Computed values

formula, system, theory, remark, ⁶⁷Zn quadrupolar coupling constant C_Q [MHz], ηQ
amorphous InGaZnO₄ with a low mass density of 5.24 g cm⁻³, "Zn atom (bonded to 4 O; 2.10 Å from the defect) at an O vacancy (charge +2; the missing O was bonded to 1 In, 2 Ga and 1 Zn; nearest metals Ga at 1.9 Å, Ga at 2.0 Å, Zn at 2.1 Å, In at 2.5 Å and Zn at 3.7 Å)", DFT-r2SCAN, "such values missed their lab check; a learned potential made the glass; includes a lasting rearrangement of the glass; the sign means little, as η is near 1", 25.9, 1
amorphous 1:1:2 indium-gallium-zinc oxide, "Zn atom (bonded to 5 O at 2.06 to 2.15 Å), melt-quench model no. 3, without defects", DFT-r2SCAN, such values missed their lab check; a learned potential made the glass, 11.9, 0.36